| Crystal | Space group | Functional | Result |
|---|---|---|---|
| MgMn2B2 | I4/mmm | MACE-MPA-0 (machine-learned potential) | elastic stiffness coefficient c44 79.41 GPa; Voigt-Reuss-Hill Poisson ratio ν_VRH 0.293 |
| rhombohedral In2PAs | R-3m | GFN1-xTB (tight binding) | elastic stiffness coefficient c44 18.29 GPa; Voigt-Reuss-Hill Poisson ratio ν_VRH 0.349; estimated Vickers hardness (empirical correlation) 2.514 GPa; polycrystalline longitudinal sound velocity 3.805 km s⁻¹; shear sound speed (polycrystalline) 1.831 km s⁻¹; Debye temperature (elastic) 201.7 K |